{"formula": "K3As7", "sg": "Cmc2_1", "xc": "DFT-r2SCAN", "shear modulus [GPa]": 4, "Young's modulus [GPa]": 11}
{"formula": "Be15Cu2Mg2", "sg": "R-3m", "xc": "DFT-r2SCAN", "shear modulus [GPa]": 84, "Young's modulus [GPa]": 201}
{"formula": "Nb3ScO6", "sg": "R32", "xc": "DFT-r2SCAN", "shear modulus [GPa]": 98, "Young's modulus [GPa]": 249}
{"formula": "RhSbAs", "sg": "P2_1/c", "xc": "r²SCAN+rVV10", "shear modulus [GPa]": 83, "Young's modulus [GPa]": 206}
{"formula": "TaTe", "sg": "P-6m2", "xc": "DFT-r2SCAN", "shear modulus [GPa]": 66, "Young's modulus [GPa]": 171}
{"formula": "2H-BaNiO3", "sg": "P63/mmc", "xc": "DFT-r2SCAN", "shear modulus [GPa]": 29, "Young's modulus [GPa]": 80}
{"formula": "NbTiScB6", "sg": "P-6m2", "xc": "DFT-r2SCAN", "shear modulus [GPa]": 253, "Young's modulus [GPa]": 568}
{"formula": "Sn2Zn3P4Te", "sg": "I-4m2", "xc": "r²SCAN+rVV10", "shear modulus [GPa]": 38, "Young's modulus [GPa]": 98}
{"formula": "K3GaAl8", "sg": "I-4m2", "xc": "DFT-r2SCAN", "shear modulus [GPa]": 22, "Young's modulus [GPa]": 56}
{"formula": "CdBaGeS4", "sg": "Ama2", "xc": "r²SCAN+rVV10", "shear modulus [GPa]": 18, "Young's modulus [GPa]": 47}
{"formula": "Al7Ga3Se15", "sg": "Cm", "xc": "DFT-r2SCAN", "shear modulus [GPa]": 7, "Young's modulus [GPa]": 18}
{"formula": "Sn6Fe2Mn4Er", "sg": "Cmm2", "xc": "DFT-r2SCAN", "shear modulus [GPa]": 58, "Young's modulus [GPa]": 139}